C$_{14}$H$_{19}$NO$_{2}$ in P2$_{1}$; r2SCAN+rVV10; hole mass (along b) 1.7 m_e; hole mass (at 3° from a) 6.1 m_e; hole mass (at 3° from the normal to the ab plane) 46 m_e
SrIrInSn in R3m; DFT (r2SCAN); nearest neighbours (Ir–Sn) 2.70 Å; nearest neighbours (Ir–In) 2.83 Å; nearest neighbours (Sr–Ir) 3.18 Å
Ba2LaAlS5 in Cmc21; r2SCAN+rVV10; nearest neighbours (Al–S) 2.19 Å; nearest neighbours (La–S) 2.75 Å; nearest neighbours (Ba–S) 3.12 Å
RbHgZnCl5 in C2/c; r2SCAN+rVV10; quadrupole coupling size (Zn) 3.69 MHz; highest NQR line (Zn) 1.02 MHz
Ag$_{2}$Cu$_{2}$O$_{3}$ in I4$_{1}$/amd; DFT (r2SCAN); shear modulus 18.5 GPa; Young's modulus 53.0 GPa; Poisson ratio 0.43; density 7.03 g/cm³; hydrostatic bulk modulus 119 GPa; universal anisotropy index 8.2
Rb$_{3}$KIn$_{2}$I$_{6}$ in C2/m; r2SCAN+rVV10; quadrupole coupling size (In) 8.14 MHz; highest NQR line (In) 1.36 MHz
KVO2F2 in P21/m; DFT (r2SCAN); hole mass (along b) 0.67 m_e; hole mass (along [101]) 18 m_e
Fr$_{3}$PaSe$_{4}$ in Cmmm; r2SCAN+rVV10; mean electron effective mass 6.50 electron masses
Mo$_{2}$FeNi in P4/mmm; DFT (r2SCAN); nearest neighbours (Fe–Ni) 2.65 Å; nearest neighbours (Mo–Mo) 2.65 Å
SrRh$_{2}$O$_{6}$ in P-31m; DFT (r2SCAN); volume 13.8 Å³ per atom
Li$_{2}$AgBiF$_{6}$ in R3; DFT (r2SCAN); electrons per atom (filled shells, Ag 4d) 10; band centre from the valence band top (filled shells, Ag 4d) -0.39 eV; electrons per atom (filled shells, Bi 6s) 1.8; band centre from the valence band top (filled shells, Bi 6s) -8.28 eV; electrons per atom (filled shells, Bi 6p) 1.0; band centre from the valence band top (filled shells, Bi 6p) -4.72 eV
Li$_{4}$Eu$_{3}$Bi$_{4}$ in Immm; r2SCAN+rVV10; mean Bader basin volume (Li) 3.9 Å³; mean Bader basin volume (Eu) 23.0 Å³; mean Bader basin volume (Bi) 50.0 Å³